Crystal; Case; Functional; Remark; Result
the reaction Ti(CH3CH(CH3)O)4* → Ti(CH3CH(CH3)O)3(CH3C(CH3)O)* + H* on Si-terminated C54-TiSi2(111) precovered with 2.8 CH3CH(CH3)O per nm²; 1.82 nm² cell; harmonic transition-state theory on r2SCAN+rVV10//rev-vdW-DF2; "the same calculation in rev-vdW-DF2 missed its lab check on clean surfaces' barriers; the surface itself rearranges; the search may have missed a lower arrangement of the layer; may be too fast, as any rise to the separated fragments isn't counted"; "base-10 logarithm of the forward reaction rate constant in s⁻¹ at 200 °C -5.2; base-10 logarithm of the forward reaction rate constant in s⁻¹ at 300 °C -2.2; base-10 logarithm of the forward reaction rate constant in s⁻¹ at 400 °C 0.0; decadic logarithm of the reactive sticking coefficient at 300 °C in the absence of blocking by the layer -12.9"
I–H bond scission in adsorbed HI on Mo(321) with an I precoverage of 6.3 × 10^14 cm⁻²; surface cell area 1.11 nm²; harmonic transition-state theory on rev-vdW-DF2; "this method missed its lab check on clean surfaces' barriers; an adsorbed state may be short-lived"; "base-10 logarithm of the forward reaction rate constant in s⁻¹ at 200 °C 12.7; base-10 logarithm of the forward reaction rate constant in s⁻¹ at 300 °C 12.8; base-10 logarithm of the forward reaction rate constant in s⁻¹ at 400 °C 12.8"
the reaction Al(C2H5)F* → Al(C2H5)* + F* on Al-terminated NiAl(100); -; harmonic transition-state theory on r2SCAN+rVV10//rev-vdW-DF2; the same calculation in rev-vdW-DF2 missed its lab check on barriers; "base-10 logarithm of the forward reaction rate constant in s⁻¹ at 200 °C 7.6; base-10 logarithm of the forward reaction rate constant in s⁻¹ at 300 °C 8.5; base-10 logarithm of the forward reaction rate constant in s⁻¹ at 400 °C 9.2; log₁₀(k_−1/s⁻¹), reverse step, per site with θ = 1 for each reacting adsorbate, T = 300 °C 5.1"
scission of SiH3CH3* into CH3* and SiH3* on Si-terminated MoSi2 (112) in its tetragonal form, precovered with 16.9 F atoms per nm²; surface cell area 1.24 nm²; harmonic transition-state theory on r2SCAN+rVV10//rev-vdW-DF2; "the same calculation in rev-vdW-DF2 missed its lab check on clean surfaces' barriers; the surface itself rearranges; the layer has a lower arrangement that the search missed; the layer rearranges into a higher form than its reference, and a lower one may exist; may include a further rebuilding of the surface"; "base-10 logarithm of the forward reaction rate constant in s⁻¹ at 200 °C -27.4; base-10 logarithm of the forward reaction rate constant in s⁻¹ at 300 °C -20.8; base-10 logarithm of the forward reaction rate constant in s⁻¹ at 400 °C -16.2"
CH3CH2OH* dissociation to CH3CHOH* + H* on PF3/Rh(111) with 3.0 PF3 species/nm²; surface cell area 1.01 nm²; harmonic transition-state theory on rev-vdW-DF2; this method missed its lab check on clean surfaces' barriers; "base-10 logarithm of the forward reaction rate constant in s⁻¹ at 200 °C 7.6; base-10 logarithm of the forward reaction rate constant in s⁻¹ at 300 °C 8.5; base-10 logarithm of the forward reaction rate constant in s⁻¹ at 400 °C 9.2; log₁₀(k_−1/s⁻¹), reverse step, per site with θ = 1 for each reacting adsorbate, T = 300 °C 6.5"
the reaction CH2CC* → CH2* + C2* on Al-terminated Ni2Al3(10-11); -; harmonic transition-state theory on optB88-vdW//rev-vdW-DF2; the same calculation in rev-vdW-DF2 missed its lab check on barriers; "base-10 logarithm of the forward reaction rate constant in s⁻¹ at 200 °C 0.8; base-10 logarithm of the forward reaction rate constant in s⁻¹ at 300 °C 3.0; base-10 logarithm of the forward reaction rate constant in s⁻¹ at 400 °C 4.5; log₁₀(k_−1/s⁻¹), reverse step, per site with θ = 1 for each reacting adsorbate, T = 300 °C 3.1"
reaction Al(CH3CH(CH2)CH3)3Cl* → Al(CH3CH(CH2)CH3)3* + Cl* on Al/Cu-terminated η2-CuAl(001) (axes b < c < a); -; harmonic transition-state theory on r2SCAN+rVV10//rev-vdW-DF2; the same calculation in rev-vdW-DF2 missed its lab check on barriers; "base-10 logarithm of the forward reaction rate constant in s⁻¹ at 200 °C 5.3; base-10 logarithm of the forward reaction rate constant in s⁻¹ at 300 °C 6.7; base-10 logarithm of the forward reaction rate constant in s⁻¹ at 400 °C 7.6"
CH3CH(CH2)CH3* dissociation to CH3C(CH2)CH3* + H* over N-precovered (8.2 nm⁻²), Al-terminated θ-CuAl2(001); surface cell area 1.46 nm²; harmonic transition-state theory on optB88-vdW//rev-vdW-DF2; "the same calculation in rev-vdW-DF2 missed its lab check on clean surfaces' barriers; the surface itself rearranges; the layer rearranges into a higher form than its reference, and a lower one may exist; the layer has a lower arrangement that the search missed; the search may have missed a lower arrangement of the layer; may include a further rebuilding of the surface"; "base-10 logarithm of the forward reaction rate constant in s⁻¹ at 200 °C 4.8; base-10 logarithm of the forward reaction rate constant in s⁻¹ at 300 °C 6.2; base-10 logarithm of the forward reaction rate constant in s⁻¹ at 400 °C 7.2"
the reaction CoCl2* → CoCl* + Cl* on Si-terminated CoSi2(111) precovered with 6.3 I per nm²; 1.12 nm² cell; harmonic transition-state theory on optB88-vdW//rev-vdW-DF2; "the same calculation in rev-vdW-DF2 missed its lab check on clean surfaces' barriers; the layer rearranges into a lower form than its reference; the layer has a lower arrangement that the search missed; the saddle has no imaginary mode on a rigid slab; counts from the reactant's rearranged layer; the top may be too high, as its layer is in a higher form than the reactant's"; "base-10 logarithm of the forward reaction rate constant in s⁻¹ at 200 °C 2.6; base-10 logarithm of the forward reaction rate constant in s⁻¹ at 300 °C 4.4; base-10 logarithm of the forward reaction rate constant in s⁻¹ at 400 °C 5.7"
N2H4* → NH2NH* + H* step on the (10-15) facet of Ru precovered with 2.2 TMM per nm²; 1.35 nm² cell, tmm: trimethylenemethane; harmonic transition-state theory on RPBE//rev-vdW-DF2; "the layer rearranges into a lower form than its reference; the layer has a lower arrangement that the search missed; counts from the reactant's rearranged layer; the search may have missed a lower arrangement of the layer"; "base-10 logarithm of the forward reaction rate constant in s⁻¹ at 200 °C 7.7; base-10 logarithm of the forward reaction rate constant in s⁻¹ at 300 °C 8.6; base-10 logarithm of the forward reaction rate constant in s⁻¹ at 400 °C 9.4; log₁₀(k_−1/s⁻¹), reverse step, per site with θ = 1 for each reacting adsorbate, T = 300 °C 5.6"
dissociation of adsorbed NbF5 into adsorbed NbF4 and F on the H-covered, Si-terminated NbSi2(10-12) surface (9.8 H nm⁻²); surface cell area 1.53 nm²; harmonic transition-state theory on RPBE//rev-vdW-DF2; "it may split as it lands; the layer rearranges into a higher form than its reference, and a lower one may exist; may be too fast, as any rise to the separated fragments isn't counted"; "base-10 logarithm of the forward reaction rate constant in s⁻¹ at 200 °C -0.5; base-10 logarithm of the forward reaction rate constant in s⁻¹ at 300 °C 1.6; base-10 logarithm of the forward reaction rate constant in s⁻¹ at 400 °C 3.1"
loss of one H atom from adsorbed Pt(C2H5)F5 to the Pt(111) surface, leaving Pt(C2H4)F5* and H*; -; harmonic transition-state theory on r2SCAN+rVV10//rev-vdW-DF2; "the same calculation in rev-vdW-DF2 missed its lab check on barriers; further bonds break past the saddle"; "base-10 logarithm of the forward reaction rate constant in s⁻¹ at 200 °C 3.9; base-10 logarithm of the forward reaction rate constant in s⁻¹ at 300 °C 5.3; base-10 logarithm of the forward reaction rate constant in s⁻¹ at 400 °C 6.4; log₁₀(k_−1/s⁻¹), reverse step, per site with θ = 1 for each reacting adsorbate, T = 300 °C 7.2"
elementary step CH2NH* → CH2* + NH* on the Al-terminated D0₂₃-ZrAl3(110) slab; -; harmonic transition-state theory on r2SCAN+rVV10//rev-vdW-DF2; the same calculation in rev-vdW-DF2 missed its lab check on barriers; "base-10 logarithm of the forward reaction rate constant in s⁻¹ at 200 °C 3.9; base-10 logarithm of the forward reaction rate constant in s⁻¹ at 300 °C 5.6; base-10 logarithm of the forward reaction rate constant in s⁻¹ at 400 °C 6.9; log₁₀(k_−1/s⁻¹), reverse step, per site with θ = 1 for each reacting adsorbate, T = 300 °C -7.8; log10 of the reactive sticking probability at 300 °C 0.0"
CHCN(ads) → CH(ads) + CN(ads) on NiSi(010) (Ni–Si termination, axis order b < a < c); -; harmonic transition-state theory on optB88-vdW//rev-vdW-DF2; the same calculation in rev-vdW-DF2 missed its lab check on barriers; "base-10 logarithm of the forward reaction rate constant in s⁻¹ at 200 °C 2.1; base-10 logarithm of the forward reaction rate constant in s⁻¹ at 300 °C 3.9; base-10 logarithm of the forward reaction rate constant in s⁻¹ at 400 °C 5.2; log₁₀(k_−1/s⁻¹), reverse step, per site with θ = 1 for each reacting adsorbate, T = 300 °C 1.9"
reaction Hf(MeCp)(CH3)* → Hf(MeCp)* + CH3* on Si-terminated HfSi(210) (axes b < c < a); -; harmonic transition-state theory on rev-vdW-DF2; this method missed its lab check on barriers; "base-10 logarithm of the forward reaction rate constant in s⁻¹ at 200 °C -1.7; base-10 logarithm of the forward reaction rate constant in s⁻¹ at 300 °C 0.9; base-10 logarithm of the forward reaction rate constant in s⁻¹ at 400 °C 2.7; log₁₀(k_−1/s⁻¹), reverse step, per site with θ = 1 for each reacting adsorbate, T = 300 °C 9.4"
the reaction Hf(N(CH3)2)2CpN* + H* → Hf(N(CH3)2)CpN* + HN(CH3)2* on Hf/N-terminated HfN(100); -; harmonic transition-state theory on RPBE//rev-vdW-DF2; a much lower path may exist; "log10 k_fwd (s⁻¹ per site, unit coverages) at 200 °C -8.2; log10 k_fwd (s⁻¹ per site, unit coverages) at 300 °C -4.4; log10 k_fwd (s⁻¹ per site, unit coverages) at 400 °C -1.7; log₁₀(k_−1/s⁻¹), reverse step, per site with θ = 1 for each reacting adsorbate, T = 300 °C -3.6"
reaction Ni(CH2CHCH2)2* → Ni(CH2CHCH2)* + CH2CHCH2* on Ni-terminated δ-Ni2Si(100) (axes b < a < c) precovered with 2.9 N(CH3)2 per nm²; surface cell area 1.05 nm²; harmonic transition-state theory on RPBE//rev-vdW-DF2; "the layer rearranges into a higher form than its reference, and a lower one may exist; an adsorbed state may be short-lived; DFT didn't follow the whole path; may be too fast, as any rise to the separated fragments isn't counted; the reactant is unbound in this method, so this means little"; "base-10 logarithm of the forward reaction rate constant in s⁻¹ at 200 °C 10.9; base-10 logarithm of the forward reaction rate constant in s⁻¹ at 300 °C 11.3; base-10 logarithm of the forward reaction rate constant in s⁻¹ at 400 °C 11.5"
surface reaction SiH3Cl* → SiH2Cl* + H* on silicon-terminated NiSi2(111) precovered with 1.7 PF3/nm²; surface cell area 1.15 nm²; harmonic transition-state theory on optB88-vdW//rev-vdW-DF2; the same calculation in rev-vdW-DF2 missed its lab check on clean surfaces' barriers; "base-10 logarithm of the forward reaction rate constant in s⁻¹ at 200 °C 4.5; base-10 logarithm of the forward reaction rate constant in s⁻¹ at 300 °C 5.7; base-10 logarithm of the forward reaction rate constant in s⁻¹ at 400 °C 6.6; decadic logarithm of the reactive sticking coefficient at 300 °C in the absence of blocking by the layer -5.7"
reaction AlH(iPr-amd)* → Al(iPr-amd)* + H* on Co(0001); iPr-amd: N,N'-diisopropylacetamidinate; harmonic transition-state theory on optB88-vdW//rev-vdW-DF2; the same calculation in rev-vdW-DF2 missed its lab check on barriers; "base-10 logarithm of the forward reaction rate constant in s⁻¹ at 200 °C 9.8; base-10 logarithm of the forward reaction rate constant in s⁻¹ at 300 °C 10.3; base-10 logarithm of the forward reaction rate constant in s⁻¹ at 400 °C 10.7"
the reaction SiH2Cl2* → SiHCl2* + H* on Ru/Si-terminated CsCl-type RuSi(110) precovered with 6.2 CO per nm²; 0.97 nm² cell; harmonic transition-state theory on rev-vdW-DF2; this method missed its lab check on clean surfaces' barriers; "base-10 logarithm of the forward reaction rate constant in s⁻¹ at 200 °C 6.3; base-10 logarithm of the forward reaction rate constant in s⁻¹ at 300 °C 7.5; base-10 logarithm of the forward reaction rate constant in s⁻¹ at 400 °C 8.3; log₁₀(k_−1/s⁻¹), reverse step, per site with θ = 1 for each reacting adsorbate, T = 300 °C 4.5; decadic logarithm of the reactive sticking coefficient at 300 °C in the absence of blocking by the layer -0.2"
surface reaction of acac ligands with adsorbed N2H4 to adsorbed Hacac and NH2NH on Ir(100); Hacac: acetylacetone (enol), acac: acetylacetonate; harmonic transition-state theory on r2SCAN+rVV10//rev-vdW-DF2; "the same calculation in rev-vdW-DF2 missed its lab check on barriers; the barrier may be too low, as DFT didn't follow the whole path"; "log10 k_fwd (s⁻¹ per site, unit coverages) at 200 °C 4.2; log10 k_fwd (s⁻¹ per site, unit coverages) at 300 °C 5.8; log10 k_fwd (s⁻¹ per site, unit coverages) at 400 °C 7.0; log₁₀(k_−1/s⁻¹), reverse step, per site with θ = 1 for each reacting adsorbate, T = 300 °C 3.8"
reaction Ru(chd)(CO)3* → Ru(cyclo[CH2CHCHCHCHCH])(CO)3* + H* on Al/Ru-terminated RuAl(110); chd: 1,3-cyclohexadiene; harmonic transition-state theory on RPBE//rev-vdW-DF2; the barrier may be far too high, as the path may not begin at the reactant's lowest pose; "base-10 logarithm of the forward reaction rate constant in s⁻¹ at 200 °C -1.7; base-10 logarithm of the forward reaction rate constant in s⁻¹ at 300 °C 1.2; base-10 logarithm of the forward reaction rate constant in s⁻¹ at 400 °C 3.2; log10 of the reactive sticking probability at 300 °C -7.7"
the reaction SiHCl3* → SiCl3* + H* on Si-terminated Mo3Si(110) precovered with 11.8 N per nm²; 1.35 nm² cell; harmonic transition-state theory on optB88-vdW//rev-vdW-DF2; "the same calculation in rev-vdW-DF2 missed its lab check on clean surfaces' barriers; the surface itself rearranges; the layer rearranges into a lower form than its reference; the layer has a lower arrangement that the search missed; counts from the reactant's rearranged layer; may include a further rebuilding of the surface"; "base-10 logarithm of the forward reaction rate constant in s⁻¹ at 200 °C 6.7; base-10 logarithm of the forward reaction rate constant in s⁻¹ at 300 °C 7.6; base-10 logarithm of the forward reaction rate constant in s⁻¹ at 400 °C 8.3"
reaction Al(CH3)2Cl* → Al(CH3)Cl* + CH3* on Al/Sc-terminated Al3Sc(111) precovered with 2.5 (MeCp) per nm²; surface cell area 2.03 nm²; harmonic transition-state theory on r2SCAN+rVV10//rev-vdW-DF2; "the same calculation in rev-vdW-DF2 missed its lab check on clean surfaces' barriers; the surface itself rearranges; the layer rearranges into a higher form than its reference, and a lower one may exist; may include a further rebuilding of the surface; may be too fast, as any rise to the separated fragments isn't counted"; "base-10 logarithm of the forward reaction rate constant in s⁻¹ at 200 °C 6.2; base-10 logarithm of the forward reaction rate constant in s⁻¹ at 300 °C 7.3; base-10 logarithm of the forward reaction rate constant in s⁻¹ at 400 °C 8.0"